{"compound": "K2BaO2", "space_group": "P42/nmc", "method": "HSE06", "enthalpy of formation [eV/atom]": -1.54}
{"compound": "BeNb2N4", "space_group": "I-4", "method": "r²SCAN", "enthalpy of formation [eV/atom]": -0.81}
{"compound": "MgZrGe", "space_group": "P4/nmm", "method": "r²SCAN", "enthalpy of formation [eV/atom]": -0.55}
{"compound": "LiFeH2", "space_group": "R-3m", "method": "r²SCAN", "enthalpy of formation [eV/atom]": 0.23}
{"compound": "WRe2Ni2Os", "space_group": "P21/m", "method": "r²SCAN", "enthalpy of formation [eV/atom]": -0.03}
{"compound": "Th3Pt3As4", "space_group": "I-43d", "method": "PBE", "enthalpy of formation [eV/atom]": -1.17}
{"compound": "Mg2MoB5", "space_group": "Amm2", "system": "nonmagnetic calculation", "method": "r²SCAN", "enthalpy of formation [eV/atom]": -0.03}
{"compound": "Mn5IrSn2", "space_group": "P4/mmm", "method": "r²SCAN", "enthalpy of formation [eV/atom]": -0.18}
{"compound": "YMgAu", "space_group": "P-62m", "method": "PBE", "enthalpy of formation [eV/atom]": -0.71}
{"compound": "Sr2AsF", "space_group": "Cmcm", "method": "r²SCAN", "enthalpy of formation [eV/atom]": -2.34}
{"compound": "ZnWMoO7", "space_group": "P21/m", "method": "r²SCAN", "enthalpy of formation [eV/atom]": -2.03}
{"compound": "Fe3Co2", "space_group": "Pnma", "method": "PBE", "enthalpy of formation [eV/atom]": -0.05}
{"compound": "MnMoCl4", "space_group": "P422", "method": "r2SCAN+U", "enthalpy of formation [eV/atom]": -1.26}
{"compound": "CaRe2O7", "space_group": "Cmc21", "method": "r²SCAN", "enthalpy of formation [eV/atom]": -2.03}
{"compound": "Fe2NiAl", "space_group": "F-43m", "method": "PBE", "enthalpy of formation [eV/atom]": -0.28}
{"compound": "LiTbMgCd4", "space_group": "I-4m2", "method": "r²SCAN", "enthalpy of formation [eV/atom]": -0.29}
{"compound": "KNa2BiF6", "space_group": "R3", "method": "r2SCAN+rVV10", "enthalpy of formation [eV/atom]": -2.86}
{"compound": "γ-copper(I) iodide", "space_group": "F-43m", "method": "r2SCAN+D4", "enthalpy of formation [eV/atom]": -0.17, "experiment": "formation enthalpy -67.8 kJ/mol (298.15 K)"}
{"compound": "FeInCrS4", "space_group": "Imma", "method": "r²SCAN", "enthalpy of formation [eV/atom]": -0.79}
{"compound": "SrAlSiH", "space_group": "P3m1", "method": "HSE06", "enthalpy of formation [eV/atom]": -0.49}
{"compound": "LiNi3F12", "space_group": "R3", "method": "r2SCAN+U", "enthalpy of formation [eV/atom]": -1.79}
{"compound": "CsLi5S3", "space_group": "P4/mmm", "method": "r²SCAN", "enthalpy of formation [eV/atom]": -1.42}
{"compound": "MnVSe2", "space_group": "P4/mmm", "method": "r²SCAN", "enthalpy of formation [eV/atom]": -0.92}
{"compound": "La2YCl9", "space_group": "P63", "method": "r²SCAN", "enthalpy of formation [eV/atom]": -2.66}